Q: What does r²SCAN give for YOs2Si2 (space group I4/mmm)?
A: The electrical resistivity of a square nanowire 8 nm wide at 300 K (r2SCAN) is 23.4 uOhm cm.

Task: estimate the r²SCAN+rVV10 result for ScMoO4 (space group C2/m).
Answer: density ρ 4.98 g/cm³, energy relative to competing phases 30 meV/atom and crystal binding energy relative to isolated atoms 6.46 eV atom⁻¹

Q: What does r²SCAN give for Sc6TlPbC2 (space group Fm-3m)?
A: The enthalpy of formation is -0.79 eV atom⁻¹.

Task: estimate the r²SCAN+D4 result for SbBr3 (space group P63/mmc).
Answer: density ρ 3.89 g/cm³ and energy relative to competing phases 134 meV/atom
Experimentally, SbBr3 (phase not stated) has a density of 4.35 g/cm³ (298 K).

Task: estimate the r²SCAN result for BaPt2Ge2 (space group P4/nmm).
Answer: atomic volume 20.9 A^3/atom

Task: estimate the r²SCAN+rVV10 result for SbOCl (space group Pnma).
Answer: net spin moment 0.00 μ_B/atom

Task: estimate the r²SCAN+rVV10 result for BaTi2SnO6 (space group R3m).
Answer: m*_DOS,e 5.31 m_0, minimum directional electron effective mass 2.03 m_0, electron effective mass in the heaviest direction 2.35 m_0, energy of the next band above the CBM at the same k-point, relative to the CBM 0.19 eV, hole DOS mass 7.55 m_0 and minimum eigenvalue of the hole effective-mass tensor 0.98 m_0

Q: What does r²SCAN+rVV10 give for Zr3Te4 (space group P63/m)?
A: The enthalpy of formation is -1.08 eV atom⁻¹.

Task: estimate the r²SCAN result for CsSbO2 (space group C2/c).
Answer: density ρ 4.94 g/cm³, energy relative to competing phases -41 meV/atom and crystal binding energy relative to isolated atoms 3.86 eV atom⁻¹

Task: estimate the a calculation of effective masses (r²SCAN on HSE06's structure, without spin-orbit coupling) result for AlAsO4 (space group I-4).
Answer: minimum eigenvalue of the hole effective-mass tensor 8.75 m_0, effective hole mass mh* along the direction of largest mass 11.38 m_0, splitting between the top two valence bands at the VBM 0.00 eV, minimum same-k energy spacing from the lowest conduction band to the next near the conduction band minimum in r²SCAN 3.89 eV and smallest separation ΔE_min to the next band for near-edge hole states 0.00 eV

Task: estimate the r²SCAN+rVV10 result for RbCuS (space group Pnma).
Answer: highest zone-centre vibrational wavenumber excluding the longitudinal-optical (LO) shift 424 cm-1, position of the strongest Raman peak 151 cm-1, differential Raman cross-section per unit volume of the most intense peak above 50 cm⁻¹ 38.2 10⁻⁹ per cm and steradian, Raman efficiency summed over all non-longitudinal modes above 50 cm⁻¹ 109.3 10⁻⁹ per cm and steradian and area of the strongest Raman peak normalized to the total area above 50 cm⁻¹ (LO phonons omitted) 35 %

Q: What does r²SCAN give for MoBe4C3 (space group P63/mmc)?
A: The density ρ is 4.62 g/cm³, the energy relative to competing phases is 1 meV/atom and the crystal binding energy relative to isolated atoms is 5.72 eV atom⁻¹.

Task: estimate the r²SCAN result for MgPdAg (space group P4mm).
Answer: net spin moment 0.00 μ_B/atom

Q: What does r²SCAN+rVV10 give for KGeI3 (space group Cc)?
A: The atomic volume is 37.3 A^3/atom.

Task: estimate the r²SCAN+rVV10 result for InP3 (space group R-3m).
Answer: density ρ 4.30 g/cm³, energy relative to competing phases 24 meV/atom, crystal binding energy relative to isolated atoms 3.47 eV atom⁻¹ and density of states at the Fermi level 0.10 per eV per atom

Task: estimate the r²SCAN result for CaGa (space group Cmcm).
Answer: electrical resistivity of a square nanowire 8 nm wide at 300 K (r2SCAN) 29.4 uOhm cm